First-principles data

According to r²SCAN, LiRhH3 (Pm-3m, No. 221) has a Fermi-level density of states of 0.12 per eV per atom.
According to r²SCAN, Ni3Ga7 (Im-3m, No. 229) has a bare plasma frequency ω_pl of 4.90 eV, a Fermi velocity v_F (rms) of 8.18 ×10⁵ m/s and a ρ_0 × λ of 17.3 ×10⁻¹⁶ Ω m².
According to HSE, Tl4NpO5 (I4/m) has a calculated VBM–CBM gap of 2.47 eV.
According to r²SCAN, La2Rh5Zn2Bi (P4/mbm, No. 127) has an average interband ε₂ between 800 and 2500 nm of 27.
According to r²SCAN, Cu3RuO6 (R-3, No. 148) has a calculated VBM–CBM gap of 0.00 eV.
According to r²SCAN, Ni6IrZn (P4/mmm, No. 123) has an interband imaginary permittivity ε″ at 0.5 eV of 64, an interband imaginary permittivity ε″ at 0.75 eV of 60, an interband imaginary permittivity ε″ at 1 eV of 69, an interband imaginary permittivity ε″ at 1.25 eV of 49, an interband imaginary permittivity ε″ at 1.5 eV of 37 and an interband imaginary permittivity ε″ at 2 eV of 25.
At the r²SCAN+rVV10 level, NaClO4·2H2O (P-1) shows a stiffness coefficient c24 of 0.4 GPa, a stiffness coefficient c25 of -2.6 GPa, a stiffness coefficient c26 of 0.5 GPa, a stiffness coefficient c34 of 2.9 GPa, a stiffness coefficient c35 of 0.4 GPa and a stiffness coefficient c36 of -0.4 GPa.
According to r²SCAN, EuZn5 (P6/mmm, No. 191) has a number of electrons in occupied 5d states per Eu atom of 2.7, an occupied Eu 5d band center relative to the Fermi level of -2.52 eV, a number of electrons in occupied 4f states per Eu atom of 6.8, an occupied Eu 4f band center relative to the Fermi level of -0.34 eV, a number of electrons in occupied 3d states per Zn atom of 10 and an occupied Zn 3d band center relative to the Fermi level of -7.58 eV.
At the r²SCAN level, IrCuZn (P3m1) shows a resistivity–mean free path product along the worst axis of 12.0 ×10⁻¹⁶ Ω m².
According to r²SCAN, Zr2Au6Al (C2/m) has a free-carrier plasma energy without interband screening of 3.60 eV, a smallest principal value of unscreened ħω_p of 3.14 eV, a lowest plasmon frequency of 12.16 eV, a solar absorptance α_s (opaque) of 45 %, a daylight transmission at 10 nm thickness of 21 % and a width of the hyperbolic region of 0.00 eV.
According to r²SCAN, Y3Rh4In4 (Immm, No. 71) has an interband imaginary permittivity ε″ at 3 eV of 10 and an interband imaginary permittivity ε″ at 5 eV of 5.4.
At the r²SCAN+rVV10 level, KTlSnBr6 (P-31c) shows an occupied Sn 5s band centre relative to the VBM of -7.65 eV, a number of electrons in occupied 5p states per Sn atom of 1.9, a number of electrons in occupied 4p states per Br atom of 5.4 and an occupied Br 4p band centre relative to the VBM of -1.57 eV.
According to r²SCAN, Ba2BiCu4O8 (Cmmm, No. 65) has a magnetic moment of 0.00 Bohr magnetons per atom.
According to r²SCAN+rVV10, K4Au2BiSb (Amm2, No. 38) has an absolute value of the nuclear quadrupole coupling constant of antimony of 203 MHz and a maximum antimony nuclear quadrupole resonance (NQR) frequency of 60.6 MHz.
At the r²SCAN+U+rVV10 level, K4Cr3Cl10 (I4/mmm, No. 139) shows a spin polarization of the current of 100 %.
According to r²SCAN+rVV10, C4H7ON (P-1, No. 2) has a ΔH_f of -0.31 eV per atom.